* one Ag atom on a perfect, vacancy-free 1T-HfSe2 ML sheet (freestanding): rev-vdW-DF2 on r²SCAN+rVV10 geometries (remark: not checked against measurements; may not be converged) barrier to cross the sheet from its landing position 2.14 eV
* aqueous conversion of [Cu(C2H4NO2)(H2O)] (distorted T-shaped, singlet, ligand bound by 1 amine N and 1 carboxyl O) to [Cu(C2H4NO2)(H2O)3] (seesaw, singlet, ligand bound by 1 amine N), balanced by liquid water; ligand, in any protonation state: glycinate: LC-ωPBE-D3(BJ)/SMD//B3LYP-D4 with no outer waters (remark: not checked against measurements) standard-state Gibbs free energy change (25 °C) 32.2 kJ/mol
* an isolated pair of neutral Se and Pd atoms, lowest electronic state found, head-on collision, by centre-of-mass energy: scalar-relativistic CCSD(T) (remark: not checked against measurements) minimum internuclear distance at a collision energy of 1000 eV 0.640 Å, minimum internuclear distance at a collision energy of 3000 eV 0.4609 Å
* zinc-blende AlAs in F-43m, #216, Mn substitutional on Al, with the pure elements as reservoirs: rev-vdW-DF2 with HSE06 band edges (remark: not checked against measurements) ΔH_f (E_F = E_VBM + E_g/2) 1.68 eV, stable charge state q at midgap E_F -1 e
* Ta2C in P-3m1, #164, Mo in solid solution, rich limits set by the pure elements or spontaneous vacancies, ignoring other compounds: PBEsol on r²SCAN geometries (remark: not checked against measurements) equilibrium interstitial diffusion activation energy Q in the Ta-rich limit, measured from its lowest-energy site 9.31 eV, equilibrium interstitial diffusion activation energy Q in the C-rich limit, measured from its lowest-energy site 10.31 eV
* wurtzite GaN with Sr on 4.17% of the cation sites and Hf on 4.17% of the cation sites, stress-free, one quasi-random Ga44Sr2Hf2N48 cell: r²SCAN+rVV10 (remark: not checked against measurements) lattice parameter a 3.227 Å, lattice parameter c 5.217 Å
* zinc blende GaN doped with 4.17% Lu on the cation sites, stress-free, one quasi-random Ga46Lu2N48 cell: r²SCAN+rVV10 mean atomic charge of Ga from Bader analysis 1.65 e, mean atomic charge of Lu from Bader analysis 1.94 e, mean atomic charge of N from Bader analysis -1.66 e
* gas-phase reaction Zr(nPr)(OMe)3 → ZrH(OMe)3 + propene: transition-state theory on ωB97M(2)//PBE0-D3(BJ) (remark: not checked against measurements) log10(k∞/s⁻¹) at 200 °C -1.8, log10(k∞/s⁻¹) at 300 °C 0.8, log10(k∞/s⁻¹) at 400 °C 2.7
* the reaction Si3H8* → SiH3SiH2SiH2* + H* on Si-terminated NbSi2(10-12): harmonic transition-state theory on r²SCAN+rVV10//rev-vdW-DF2 (remark: the same calculation in rev-vdW-DF2 missed its lab check on barriers; it probably has a faster way to split) log10(k_1/s⁻¹), forward step, T = 200 °C 12.8, log10(k_1/s⁻¹), forward step, T = 300 °C 12.9, log10(k_1/s⁻¹), forward step, T = 400 °C 12.9, log10 of the site-normalized backward rate constant in s⁻¹ at unit coverages, 300 °C 5.5, log10 of the fraction of gas-phase collisions with the surface that lead to reaction at 300 °C 0.0
* bixbyite In2O3, H interstitial neighboring the In vacancy, charge -1, spin 1/2, on the In site with 6 O at a mean 2.19 Å, about C1 symmetry: PBEsol on HSE06 geometries (remark: this charge is never the stable one) total net spin on hydrogen atoms 0.00 electrons, total net spin on indium atoms -0.02 electrons, total net spin on oxygen atoms 1.02 electrons
* α-cristobalite SiO2(101) surface with 4.9 single silanols/nm², etch step (*NH)(*O)2SiF + HF(g) + NH3(g) → (*NH)(*O)SiF2 + *OH + NH3(g) (HF breaking the Si-O back bond, with NH3 as the proton's relay; NH in place of one of the site's O neighbours), 1.63 nm² cell: HSE06-D3(BJ)//r²SCAN+rVV10 with a ωB97M-V cluster correction (remark: not checked against measurements; a lower adsorbed state, with the proton already passed, may exist) E(slab with both reactants co-adsorbed) − E(slab) − ΣE(isolated molecules) -1.31 eV
* β-SiC, Al substitutional on C, charge +1, 2 unpaired electrons: GGA-PBEsol (remark: rough, as its electronic state depends on the k-points; sensitive to a small gap between the defect's levels) minimum principal value of the onsite force-constant tensor Φ_ii of the aluminum atom 13.6 eV/Å², middle eigenvalue of the on-site force-constant matrix of Al 13.6 eV/Å², Al self-force constant along the stiffest principal axis 20.8 eV/Å²
* As dangling bond with mixed Al/Ga/In back bonds (one of each) near the As-terminated In0.5Ga0.5As(001)/Al2O3 interface, 0.8 Å into the In0.5Ga0.5As from interface 2, the lower As-terminated (001) face of In0.5Ga0.5As against Al2O3: HSE (remark: one site in one model; a metastable level; the carrier is trapped on other atoms nearby; this method failed its lab check on Si and SiC) vertical transition level relative to the valence band maximum of In0.5Ga0.5As, q = 0 → -1 0.94 eV, structural relaxation energy after vertical charging, q = 0 to q = -1 0.66 eV, ΔQ between the relaxed geometries of charge states 0 and -1 11.6 amu^½ Å
* gaseous Si(vinyl)Cl3⁺, doublet, cation of: trichloro(vinyl)silane: ωB97X-D3(BJ) minimum Hirshfeld atomic spin population ρ_s(Cl) 0.00, highest Hirshfeld-partitioned spin population at a single Cl center 0.14
* the reaction HCl* → Cl* + H* on Co/Si-terminated CoSi(100) precovered with 8.5 Cl per nm², 1.17 nm² cell: optB88-vdW//rev-vdW-DF2 (remark: the same calculation in rev-vdW-DF2 missed its lab check on clean surfaces' barriers; the surface itself rearranges; the layer rearranges into a higher form than its reference, and a lower one may exist) reverse E_a relative to isolated adsorbed products 0.42 eV
* otherwise H-terminated Si(001)-(2×1), reaction SiHCl3(g) → SiHCl2* + Cl* (dissociative adsorption; SiHCl2 goes to the Si atom and Cl to the Ga atom) at the two atoms of one dimer (bare Si and bare Ga), 2.36 nm² cell: HSE06-D3(BJ)//r²SCAN+rVV10 (remark: r2SCAN+rVV10 missed its lab check on barriers; its electronic state is in doubt) activation energy of the reverse reaction 1.42 eV